Calculated properties

Q: What does M11-L give for tetragonal LaScVAsO₈ (I4̄m2)?
A: The average electron effective mass is 1.54 m_e.

Q: What does PBEsol give for the (110) surface of Nb2VMo (F-43m) (8.9 Å film)?
A: The mean density of states in a window of roughly ±0.2 eV centred on E_F is 1.090 states/eV per atom.

Q: What does HSE06 give for the (100) surface of InMnF3 (C2/m) (16.2 Å film) (remark: not the ground state)?
A: The conduction band minimum below the vacuum level is 2.6 eV.

Task: estimate the HSE12s result for TiV2Mn (Immm).
Answer: computed energy band gap 0.0 eV

Q: What does PET-OMAD-S (machine-learned potential) give for hexagonal BaPt₂Cu₃ (P6/mmm)?
A: The Voigt–Reuss–Hill shear modulus is 41.54 GPa, the Young's modulus (Voigt–Reuss–Hill average) is 110.5 GPa, the stiffness matrix element C11 is 135.9 GPa, the stiffness matrix element C12 is 76.78 GPa, the stiffness matrix element C13 is 91.30 GPa and the stiffness matrix element C33 is 213.3 GPa.

Q: What does r2SCAN give for monoclinic Zr₅Sc₃Fe₂Co₆ (C2)?
A: The net spin moment is 0.3 μ_B/atom.

Q: What does PBEsol give for monoclinic ZrTi₄NbN₆ (P2/m)?
A: The mean density of states in a window of roughly ±0.4 eV centred on E_F is 0.444 states/eV per atom.

Task: estimate the r2SCAN result for a (010) slab of monoclinic MgRh₂Zn₃ (P2₁/m) (film thickness 8.1 Å).
Answer: mean NN distance 2.544 angstrom, film thickness (nucleus to nucleus) 6.427 angstrom and minimum interatomic distance 2.482 angstrom

Task: estimate the PBEsol result for tetragonal Ta₅Cu₄Ge₄ (I4/m) (remark: without LO-TO splitting).
Answer: highest optical phonon frequency at Γ 289 cm-1

Q: What does r2SCAN give for a neutral In vacancy (site 1 of 7) in In7GaAsSb7 (P1) (48-atom cell, from the pure elements) (remark: doubtful: it includes the strain energy of another functional's geometry)?
A: The defect formation energy is 2.5 eV.

Q: What does MS2 give for tetragonal K₂ICl (P4/mmm) (remark: doubtful: it includes the strain energy of another functional's geometry)?
A: The enthalpy of mixing ΔH_mix from the Fm3̄m end members KCl and KI is 54.71 meV atom⁻¹.

Q: What does r2SCAN+rVV10 give for a (100) slab of tetragonal CaZn₃Ga (I4mm) (film thickness 8.3 Å)?
A: The computed energy band gap is 0.0 eV.

Task: estimate the r2SCAN+SOC result for a (100) slab of tetragonal Ta₂AuAl (I4/mmm) (film thickness 7.8 Å) (remark: doubtful: it includes the strain energy of another functional's geometry).
Answer: γ_surf 2.3 J m-2

Task: estimate the EV93 result for Fe2Pt (I41/amd).
Answer: net spin moment 2.0 μ_B/atom

Q: What does vdW-DF-C09 give for neutral Sn_S (site 2 of 6) in monoclinic HfSnS₃Te (Cm) (24-atom simulation cell, with respect to the elemental phases) (remark: doubtful: it includes the strain energy of another functional's geometry)?
A: The defect formation energy is 1.3 eV.

Task: estimate the PBEsol result for a 2D slab of Mg₂MnCl₆.
Answer: ionization energy 6.2 eV